{"compound": "otherwise bare NiAl(110) slab with adsorbed InMe3", "system": "coverage 1.08 per nm², reacted: split into InC2H6 (on Al and Ni) and CH3 (on Al and Ni), 1 In-C bond opened", "method": "vdW-DF2", "closest bonding distance of adsorbate C to surface Al [Å]": 2.03}
{"compound": "CHCHCHCC adsorbed on Al-terminated θ-CuAl2(001)", "method": "rev-vdW-DF2", "shortest interfacial C–Al bond, adsorbate C to surface Al [Å]": 1.98, "shortest interfacial C–Cu bond, adsorbate C to surface Cu [Å]": 2.07, "longest C–C bond in the adsorbed species [Å]": 1.48, "intra-adsorbate C–H bond length [Å]": 1.10}